Calculated properties

The reaction 2 C8H17S* → C16H34S* + S* at a full inhibitor layer of 1-octanethiol (bound by OctSH → C8H17S* + ½ H2; 5.6 per nm²) on bare TiN(100) (1.78 nm² cell) was studied in r²SCAN+rVV10 (remark: this method missed its lab check on layers' densities and losses; a higher saddle may lie on the way), where its activation barrier equals 1.98 eV.
Within rev-vdW-DF2//r²SCAN+rVV10, the reaction C4H9S* → C4H9* + S* at a full inhibitor layer of butanethiol (bound by BuSH → C4H9S* + H*; 3.6 per nm²) on bare CoSi2(111), ending in a Si-Co-Si trilayer (1.10 nm² cell) (remark: r2SCAN+rVV10 missed its lab check on layers' densities and losses) is found to have an activation barrier of 1.39 eV.
The reaction Hf(NMe2)4 → C8H23HfN4* + H* (by C-H scission, with the H going to the surface's N; Hf(NMe2)4 = tetrakis(dimethylamido)hafnium) on bare c-TaN(100) (distorted) (lateral cell area: 1.54 nm²) was studied in rev-vdW-DF2//r²SCAN+rVV10 (remark: r2SCAN+rVV10 missed its lab check on barriers; a structure isn't fully relaxed; includes a rearrangement of the surface; its electronic state is in doubt; the ideal slab's distortion is peculiar to this cell), where its activation barrier (from the adsorbed state) equals 1.22 eV.
The reaction Hf(MeCp)2Me(OMe) → Hf(MeCp)2(OMe)* + Me* (Hf(MeCp)2Me(OMe) = methoxo(methyl)bis(methylcyclopentadienyl)hafnium) on H-terminated Ru(0001) with one H atom in every fcc hollow (lateral cell area: 1.01 nm²) was studied in rev-vdW-DF2//r²SCAN+rVV10 (remark: r2SCAN+rVV10 missed its lab check on barriers; crowded by its periodic images; from a constrained structure, not a true saddle), where its activation barrier (from the adsorbed state) equals 0.91 eV.
The reaction O-H* + NiCp2 → O-Ni(C5H5)* + CpH (NiCp2 = bis(cyclopentadienyl)nickel) on methylated amorphous SiO2 with 2.8 Si-CH3/nm² and 1.4 OH/nm² (model of SiOCH) (lateral cell area: 1.45 nm²) was studied in r²SCAN+rVV10 (remark: this method missed its lab check on barriers; one patch of a glass that a learned potential made; the slab may have a lower form), where its activation barrier (from the adsorbed state) equals 0.88 eV and its transition-state energy (relative to the separated reactants) equals 0.24 eV.
Within ωB97M-V//r²SCAN+rVV10, the reaction Ru(dmbd)(CO)3 → RuC9H10O3* (in which the surface's O-H bond parts; Ru(dmbd)(CO)3 = tricarbonyl(2,3-dimethylbutadiene)ruthenium) on surface-hydroxylated (-111)-oriented monoclinic HfO2 carrying 2.3 terminally bound and 2.3 bridged OH per nm² (lateral cell area: 1.31 nm²) (remark: r2SCAN+rVV10 missed its lab check on barriers) is found to have an activation barrier (from the adsorbed state) of 0.96 eV and a transition-state energy (relative to the separated reactants) of -0.15 eV.
The reaction Si-H* + Hf(MeCp)2Me(OMe) → Si-Hf(MeCp)2(OMe)* + CH4 (Hf(MeCp)2Me(OMe) = methoxo(methyl)bis(methylcyclopentadienyl)hafnium) on 4H-SiC(0001) slab with every top-layer silicon atom terminated by one hydrogen atom (lateral cell area: 0.98 nm²) was studied in rev-vdW-DF2//r²SCAN+rVV10 (remark: r2SCAN+rVV10 missed its lab check on barriers; a lower path may exist; on the hexagonally stacked one of this polytype's two terraces), where its activation barrier (from the adsorbed state) equals 2.18 eV and its transition-state energy (relative to the separated reactants) equals 1.59 eV.
Within rev-vdW-DF2//r²SCAN+rVV10, the reaction C5H7N2* + H2 → IMe + H* at a full inhibitor layer of 1,3-dimethylimidazol-2-ylidene (bound by IMe → C5H7N2* + ½ H2; 3.4 per nm²) on bare Cu(111) (1.48 nm² cell) (remark: r2SCAN+rVV10 missed its lab check on layers' densities and losses; a higher saddle may lie on the way) is found to have an activation barrier (from the adsorbed state) of 0.95 eV, a transition-state energy (relative to the separated reactants) of 0.89 eV and a largest barrier from a minimum on the path itself of 0.83 eV.